Computed values

Q: What does mTASK give for a 2D slab of Sc2Se3 (two layers, parallel, Se over Sc)?
A: The E_vac − E_VBM is 6.89 eV.

Task: estimate the DFT (r2SCAN) result for tetragonal TiNi2Si2 (#139).
Answer: D(E) averaged from about 0.4 eV below to about 0.4 eV above E_F 0.652 states/eV per atom

Q: What does rev-vdW-DF2 give for monoclinic ordered GeS0.25Se0.75 (#6)?
A: The E_f is -0.28 eV/atom.

Task: estimate the r²SCAN+rVV10 result for orthorhombic SrLaRh (#63).
Answer: D(E) averaged from about 0.4 eV below to about 0.4 eV above E_F 0.701 states/eV per atom

Q: What does TPSS give for monoclinic ordered Hf0.5Zr0.25Ti0.25Si (#6) (remark: doubtful: it includes the strain energy of another functional's geometry)?
A: The E_f is -0.88 eV/atom.

Task: estimate the hybrid DFT (HSE06) result for tetragonal Sc4Au2TlCd (#123) (2 + 2 superlattice).
Answer: D(E) averaged from about 0.4 eV below to about 0.4 eV above E_F 0.501 states/eV per atom

Task: estimate the r²SCAN+SOC result for tetragonal Mg2RuCu (#123).
Answer: computed bandgap 0.00 eV

Task: estimate the DFT (r2SCAN) result for monoclinic ordered CdTe0.5S0.5Se2 (#12) (2 + 2 superlattice).
Answer: E_f -0.17 eV/atom

Q: What does DFT (r2SCAN) give for La2PdPtGe4 (Amm2) (1 + 1 superlattice)?
A: The E_f is -0.96 eV/atom.

Task: estimate the DFT (PBEsol) result for orthorhombic ordered CaCd0.5Zn0.5S2 (#25).
Answer: hole effective mass (harmonic mean over directions) 1.491 m0

Task: estimate the PBEsol+DMFT result for trigonal Co2Al2Ga (#164).
Answer: computed bandgap 0.00 eV

Task: estimate the DFT (LDA) result for tetragonal BaMg2AuCd (#107).
Answer: D(E) averaged from about 0.4 eV below to about 0.4 eV above E_F 0.647 states/eV per atom

Task: estimate the SevenNet-l3i5 (machine-learned potential) result for hexagonal NbNi3 (#194).
Answer: polycrystalline shear modulus in the Voigt-Reuss-Hill approximation 40.33 GPa, VRH Young's modulus 113.5 GPa, elastic stiffness coefficient c11 262.6 GPa, elastic stiffness coefficient c12 197.8 GPa, elastic stiffness coefficient c13 158.6 GPa and elastic stiffness coefficient c33 288.9 GPa

Q: What does PET-OMat-S (machine-learned potential) give for MnIrPt2 (P4/mmm) (remark: not the ground state)?
A: The cell volume per atom is 14.7 A^3/atom.

Task: estimate the PET-OMat-S (machine-learned potential) result for tetragonal Y2FeAg (#123).
Answer: elastic stiffness coefficient c44 25.64 GPa, Hill-averaged Poisson ratio 0.342, speed of sound (longitudinal, polycrystalline) 3.946 km s⁻¹, aggregate shear-wave velocity V_S 1.932 km s⁻¹ and Debye temperature from elastic constants 233.2 K

Task: estimate the hybrid DFT (HSE06) result for orthorhombic MgGeSbAs (#24) (3 + 3 superlattice).
Answer: computed bandgap 1.11 eV